Simulation summary

LaIn4AgS8 (R3m) by PET-OMat-S (machine-learned potential) -> heat of formation -0.76 eV per atom
La2AlSn (Amm2) by r²SCAN -> heat of formation -0.71 eV per atom
MgScHf (P3m1) by PBEsol+SOC -> N(E) within ~0.2 eV of EF 1.002 states/eV per atom, average band velocity magnitude at EF 1.933 10⁵ m/s
Rb3AgO2 (Ibam) by GGA-PBEsol (remark: doubtful) -> directionally averaged hole effective mass (harmonic mean) 3.869 m_e
MoPtSe4 (P-6m2) by r²SCAN+rVV10 -> heat of formation -0.31 eV per atom
Sc6Os3RuAu2 (I4mm) by GGA-PBEsol -> K0 153 GPa
MnGaGe (P4/nmm), -2.4% uniaxial deformation along [100], cell otherwise fixed by HSE06 -> computed E_gap 0.00 eV
BaAuO2 (C2/m), in the CaAuO2 lattice by HSE06 -> mean NN distance 2.084 Å, avg. NN distance at the Ba site (6 neighbors) 2.486 Å
Al4C2SSe (I-4) by PET-OMat-S (machine-learned potential) -> G_Hill 65.82 GPa, Young's modulus E in the Hill approximation 163.5 GPa, elastic stiffness c11 168.1 GPa, elastic stiffness c12 69.00 GPa, elastic stiffness c13 79.98 GPa, elastic stiffness c33 157.3 GPa
Cu2VTe4 (P-42m) by HSEsol -> N(E) within ~0.4 eV of EF 0.514 states/eV per atom
ZnSiAs2 (zinc silicon arsenide) (R3m), +2% equibiaxial strain in (11-20), other strain components zero by GGA-PBEsol (remark: without LO-TO splitting) -> highest Γ-point phonon frequency 408 cm-1
CaCu2GaSi (I4mm) by GGA-PBEsol (remark: without LO-TO splitting) -> highest Γ-point phonon frequency 328 cm-1
HfAlSi (P-62m) by GGA-PBEsol -> minimum optical phonon frequency ω_min at the Γ point (imaginary modes negative) 93.17 cm-1, phonon-limited in-plane resistivity ρab at 300 K 57.38 micro-ohm cm, phonon-induced electrical resistivity in the c direction at 300 K 47.28 micro-ohm cm, e-ph coupling constant 0.740, 300 K electron mean free path 3.900 nm
AuC4N3 (Ima2) by PET-OMat-S+D3(BJ) (machine-learned potential) -> minimum optical phonon frequency ω_min at the Γ point (imaginary modes negative) -115.6 cm-1
AcBr2I (Cmcm), uniaxial strain ε = +2% along [010] by GGA-PBEsol -> computed E_gap 2.65 eV
Cu2GaGe3 (P-4m2) by WC -> mean atomic volume 16.6 Å^3/atom